First-principles data

Calculations on the reaction Ta-O-H* + SiCl4 → Ta-O-SiCl3* + HCl (next cycle's ligand exchange; following O-H* + TaCl5 → O-TaCl4* + HCl and then O-TaCl4* + H2O → O-TaCl3(OH)* + HCl and then O-TaCl3(OH)* + H2O → O-TaCl2(OH)2* + HCl and then O-TaCl2(OH)2* + H2O → O-TaCl(OH)3* + HCl and then O-TaCl(OH)3* + H2O → O-Ta(OH)4* + HCl; the grafted Ta is bonded to one O and one OH of the surface) on low-cristobalite SiO2(101) carrying 4.9 single (Q³) SiOH groups per 100 Å² (simulation cell of area 1.63 nm²) with transition-state theory on rev-vdW-DF2//r2SCAN+rVV10 (remark: r2SCAN+rVV10 missed its lab check on barriers) yield a log10(k/s⁻¹) from the adsorbed state at 300 °C of 8.9 and a log10(k/s⁻¹) from the adsorbed state at 400 °C of 9.6.

Calculations on the reaction CoCp(CO)2 → Co(C5H5)(CO)* + CO (neutral ligand's displacement) on β-Si3N4(0001) with 6.0 NH2 and 6.0 NH per nm² (1.50 nm² cell) with transition-state theory on r2SCAN+rVV10 (remark: not checked against measurements; a spin crossing wasn't calculated; its electronic state is in doubt) yield a log10(k/s⁻¹) from the adsorbed state at 300 °C of 0.2 and a log10(k/s⁻¹) from the adsorbed state at 400 °C of 2.1.